When Gd on Mg's site in MgAl2O4 spinel (Fd-3m) is calculated with DD-RSH-CAM, the distance from the Gd atom to its nearest neighbour, O (charge +1) is 2.10 Å, the displacement of the Gd atom from the lattice site (charge +1) is 0.01 Å, the distance from the Gd atom to its nearest neighbour, O (charge -1) is 2.12 Å and the displacement of the Gd atom from the lattice site (charge -1) is 0.11 Å.